DFT results

We ran r²SCAN on Na3Al3Sb4 (I-43d) and found that its density is 4.16 g/cm³, its energy above competing phases is 151 meV/atom and its cohesive energy is 2.68 eV/atom.
Experimentally, BeSe (sphalerite, F-43m) has a density of 4.315 g/cm³. When BeSe (P4/nmm) is calculated with rev-vdW-DF2, the density is 3.95 g/cm³.
When Ba₅H₈Cl₂ (R3m) is calculated with r²SCAN+rVV10, the density is 4.13 g/cm³, the energy above competing phases is 44 meV/atom and the cohesive energy is 3.29 eV/atom.
We ran r²SCAN on BaMg2Ge2 (I4/mmm) and found that its density is 4.45 g/cm³, its energy above competing phases is -13 meV/atom, its cohesive energy is 3.20 eV/atom and its states at Fermi level is 0.17 per eV per atom.
When Ba2CuNS (I4mm) is calculated with r²SCAN+rVV10, the density is 4.93 g/cm³, the energy above competing phases is 194 meV/atom and the cohesive energy is 4.39 eV/atom.
We ran r²SCAN on Na₂PtH₄ (I4/mmm) and found that its density is 4.50 g/cm³ and its energy above competing phases is -33 meV/atom.
When Li₄TiV₃O₈ (C2/m) is calculated with r²SCAN+U, the density is 4.10 g/cm³ and the energy above competing phases is 3 meV/atom.
When MgCrVO₄ (P4₁22) is calculated with r²SCAN+U, the density is 4.31 g/cm³ and the energy above competing phases is 3 meV/atom.